InAlP2 in P-4m2, tetragonal, Sb dopant on an Al site by G₀W₀@r2SCAN + r2SCAN relaxation energies (remark: not converged with the cell's size; not checked against measurements) -> (2+/+) thermodynamic transition level above the valence band edge 0.97 eV, (+/0) thermodynamic transition level above the valence band edge 1.34 eV, (0/-) thermodynamic transition level above the valence band edge 2.25 eV
bulk diffusion of Ge in Rh by DFT-PBEsol (remark: the same calculation in r2SCAN missed its lab check) -> overall diffusion activation energy (migration plus any defect formation) 3.45 eV
polar Pca2₁ ZrO2 with cation-site Al and anion-site H fractions of 6.25% and 3.12% respectively, σ = 0, Zr30Al2O62H2 SQS (one configuration), lowest path found for P reversal of 32 f.u., no constraint on the path by DFT-PBEsol (remark: not checked against measurements) -> polarization reversal barrier 35.2 meV per formula unit
In-Ga-Zn oxide (amorphous, 5:1:6 metal atomic ratio), O atom (bonded to 1 In, 1 Ga and 1 Zn at 1.82 to 2.10 Å), sample 7, generated by quenching, no defect introduced by DFT-r2SCAN (remark: such values missed their lab check; a learned potential made the glass) -> ¹⁷O quadrupolar coupling constant C_Q 4.19 MHz, asymmetry parameter of the nuclear quadrupole interaction 0.63
clean Ta(110), surface Ta atom (bonded to 2 H and 10 Ta, and to C and Si of the adsorbate; 0.2 Å above the adsorbate-free surface's top heavy atom) beside reacted SiHMe3 (split into C3H9Si (on Ta) and H (on Ta)), adsorbate coverage of 0.81 per nm² by r2SCAN on r2SCAN+rVV10 geometries (remark: other products may be lower) -> ground-state partial charge on Ta from Bader analysis 0.37 e, Q_Bader of Ta (final state, incl. core-hole charge) -0.34 e
Si2H6* → SiH3SiH2* + H* on Ni/Si-terminated NiSi(111) with 1.9 Me-amd per nm², 1.54 nm² cell, Me-amd: N,N'-dimethylacetamidinate by harmonic transition-state theory on r2SCAN+rVV10//rev-vdW-DF2 (remark: the same calculation in rev-vdW-DF2 missed its lab check on clean surfaces' barriers; the layer rearranges into a higher form than its reference, and a lower one may exist; the search may have missed a lower arrangement of the layer; getting through the layer probably has a higher barrier) -> log10 of the reverse rate coefficient in s⁻¹ per surface site at 300 °C, for unit coverages of the reacting species 2.2, log10 of the reactive sticking coefficient at 300 °C, neglecting site blocking by the layer -0.2
first intermediate in the aqueous cleavage of the Si-H bond of SiF3-H by NH2O⁻, 3 further explicit waters, etchant at 1 mol/L, associative path; at this point: adduct by ωB97M-V/SMD//B3LYP-D4 -> Si-H WBO (bond to leaving group) 0.82, intrinsic atomic orbital (IAO) charge on the Si center 1.75 e, intrinsic atomic orbital (IAO) charge of the departing hydrogen -0.25 e, new-bond Si–O Wiberg index 0.68
subsurface interstitial F under the Al-terminated Al3Ti(110) surface, the most weakly bound atom of an adsorbed layer of 5.7 F atoms/nm² (4 per cell), with the others left on the surface, most stable site 2.15 to 5 Å deep by rev-vdW-DF2 -> height of F relative to the top atomic plane of the clean surface -3.63 Å, closest fluorine–aluminum contact distance 1.93 Å, closest fluorine–titanium contact distance 2.12 Å, distance d_F–F to the nearest neighbouring F of the overlayer 5.14 Å, partial charge on F from Bader analysis -1.05 e
α-cristobalite SiO2(101) with 4.9 single silanols per nm², reaction O-AlMe(OiPr)* + N2O → O-Al(OMe)(OiPr)* + N2 (oxidant's insertion; following O-H* + AlMe2(OiPr) → O-AlMe(OiPr)* + CH4; the grafted Al is bonded to one O and one OH of the surface), 1.63 nm² cell by r2SCAN+rVV10 (remark: charges from the smooth valence density) -> Bader charge QB (reacting Al, TS) 2.46 e, Bader charge QB (reacting C, TS) -0.46 e, Bader charge QB (reacting N, TS) 0.01 e, Bader charge QB (reacting O, TS) -0.62 e
Al(CH3CH(CH2)CH3)2 adsorbed on Al-terminated D023-ZrAl3(110) by RPBE//rev-vdW-DF2 (remark: the same calculation in rev-vdW-DF2 missed its lab check; some starts fell apart, so it may be short-lived) -> formation energy w.r.t. Al(s) + CH4(g) + H2(g) 6.38 eV
the transition state of the gas-phase reaction Ru(C2H5)Cp(CO)2 + Si(OH)3(Si(OH)3) → Ru(Si(OH)3)(C2H5)(CO)2 + Si(OH)3(cyclo[CHCHCHCHCH]), singlet path, step 1 of 2; second reactant: a molecular model of an oxygen vacancy, which is an Si-Si bond; surface modeled: silica by ωB97X-D3(BJ) -> Si–C distance (bond formed in the reaction) 3.05 Å, Si-C Mayer bond order (bond formed by the reaction) 0.04
amorphous InGaZnO4 (cooled at 3 K/ps), Zn atom (neighbours O at 1.97, 1.99 and 2.02 Å; H at 1.66 Å; nearest metal Zn at 3.02 Å; 1.66 Å from the defect) at an O vacancy holding one H (charge -1; as H on metal; the missing O was bonded to 2 In and 2 Zn; nearest metals In at 1.7 Å, Zn at 1.9 Å, In at 2.1 Å, Zn at 2.4 Å and Ga at 3.4 Å) by DFT-r2SCAN (remark: not checked against measurements; a learned potential made the glass; it may ionize in a larger cell; metals trap two of the electrons, and in HSE06 such forms are almost never as stable as charge +1; without the cell's charged background, about 0.2 eV higher per unit of positive charge; with the core hole its sign may differ) -> Zn 1s binding energy shift in the initial-state approximation, relative to the Zn mean in the pristine film 0.50 eV, initial-state Zn 1s core-level shift (CLS) from the same atom's binding energy in the pristine structure 0.55 eV